First-principles data

- ScSrBaSbO6 [F-43m, no. 216]: vdW-DF3-opt1 S-wave velocity of the polycrystalline material 4.057 km/s, Debye temperature derived from elastic moduli 562.4 K
- Cr-Rh compound CrRh2 [Immm, no. 71]: GGA-PBEsol (remark: not the ground state; doubtful) S-wave velocity of the polycrystalline material 3.527 km/s, Debye temperature derived from elastic moduli 500.9 K
- MgHgSn2As2P2 [C2]: GGA-PBEsol S-wave velocity of the polycrystalline material 2.160 km/s, Debye temperature derived from elastic moduli 242.0 K
- indium aluminum antimonide InAlSb2 [Pmm2, no. 25]: r²SCAN S-wave velocity of the polycrystalline material 2.337 km/s, Debye temperature derived from elastic moduli 243.3 K